{"compound": "RhSn₂", "space_group": "#70", "method": "r2SCAN", "energy of formation [eV/atom]": -0.30}
{"compound": "MgHg3Se2Te2", "space_group": "P3m1", "method": "LDA", "remark": "doubtful: it includes the strain energy of another functional's geometry", "energy of formation [eV/atom]": -0.32}
{"compound": "VCr", "space_group": "#74", "method": "RPA@r²SCAN", "energy of formation [eV/atom]": -0.06}
{"compound": "Bi₄Sb₃Se", "space_group": "#6", "method": "PBEsol+D3(BJ)", "remark": "doubtful: it includes the strain energy of another functional's geometry", "energy of formation [eV/atom]": -0.04}
{"compound": "Y2ScGaN4", "space_group": "C2", "method": "HSE06", "energy of formation [eV/atom]": -1.38}
{"compound": "Zr₃Mo₁₃", "space_group": "#38", "method": "PET-MAD-S 1.6 (machine-learned potential)", "energy of formation [eV/atom]": 0.01}
{"compound": "Cs₃RbLi₂BiAs", "space_group": "#156", "method": "HSE06", "remark": "doubtful: it relaxed to a cell whose proportions differ from the given one's by over 8%", "energy of formation [eV/atom]": -0.40}
{"compound": "Ca₂LaAuTe₄", "space_group": "#10", "method": "r2SCAN", "energy of formation [eV/atom]": -1.39}
{"compound": "CdNbF₆", "space_group": "#225", "method": "PBEsol", "energy of formation [eV/atom]": -2.62}
{"compound": "Cs5AuO2Se", "space_group": "P4/mmm", "method": "PBEsol", "energy of formation [eV/atom]": -1.07}
{"compound": "La₂OsIrSi₄", "space_group": "#38", "method": "PBEsol", "energy of formation [eV/atom]": -0.85}
{"compound": "RuCo₅Cu₂", "space_group": "#187", "method": "MACE-MPA-0 (machine-learned potential)", "energy of formation [eV/atom]": 0.12}
{"compound": "ZrPt₂SSe₅", "space_group": "#156", "method": "HSE06+D3(BJ)", "remark": "doubtful: it includes the strain energy of another functional's geometry", "energy of formation [eV/atom]": -0.81}
{"compound": "CeAsSb", "space_group": "#129", "method": "PBEsol", "energy of formation [eV/atom]": -0.94}
{"compound": "Mg₄BC", "space_group": "#164", "system": "P3̄m1 ordered phase, 0% dissimilar pairs", "method": "TM", "energy of formation [eV/atom]": 0.26}
{"compound": "C28H32ZnO9", "space_group": "C2", "method": "LDA", "remark": "doubtful: it includes the strain energy of another functional's geometry", "energy of formation [eV/atom]": -0.42}
{"compound": "SrCu₄Ge₃", "space_group": "#123", "method": "PBEsol", "energy of formation [eV/atom]": -0.20}
{"compound": "Mg₂Ir₄InGe₃", "space_group": "#115", "method": "PBEsol", "energy of formation [eV/atom]": -0.28}
{"compound": "BaYSb", "space_group": "#139", "method": "WC", "remark": "doubtful: it includes the strain energy of another functional's geometry", "energy of formation [eV/atom]": -0.92}
{"compound": "MnSn", "space_group": "#12", "method": "PBEsol", "energy of formation [eV/atom]": 0.04}
{"compound": "Li₃LaAg₄", "space_group": "#166", "method": "r2SCAN", "energy of formation [eV/atom]": -0.19}
{"compound": "Ta₃Hg", "space_group": "#223", "method": "HSE06", "energy of formation [eV/atom]": 0.22}
{"compound": "La₃SnN₂", "space_group": "#139", "method": "WC", "remark": "doubtful: it includes the strain energy of another functional's geometry", "energy of formation [eV/atom]": -1.26}
{"compound": "NbPt2Se6", "space_group": "C2/m", "method": "r²SCAN+D3(BJ)", "energy of formation [eV/atom]": -0.52}